* cubic zirconium dioxide (Fm-3m): PBE0 theoretical bandgap 5.8 eV [experimental value: band gap 5.8 eV (cubic fluorite, indirect)]